According to r²SCAN, Ir1 Sn1 Zr1 (#190) (r2SCAN-optimized geometry) has an areal ballistic conductance for transport normal to the (0001) plane of 0.320 ×10¹⁵ S/m², an areal ballistic conductance for transport normal to the (10-10) plane of 0.127 ×10¹⁵ S/m², an areal ballistic conductance for transport normal to the (11-20) plane of 0.128 ×10¹⁵ S/m² and an areal ballistic conductance for transport normal to the (10-11) plane of 0.221 ×10¹⁵ S/m².